polar Pca2₁ phase of ZrO2 with 12.5 cat.% B and compensating vacancies on 3.12% of O sites, stress-free, one quasi-random Zr28B4O62 cell, uniform polarization reversal through the tetragonal structure | r2SCAN+rVV10 (remark: the polar phase is strongly distorted; the band's highest image may be no saddle; the tetragonal structure is distorted) | volume per cation site (at the transition state) 33.70 Å³ | calculated band gap (at the transition state) 4.30 eV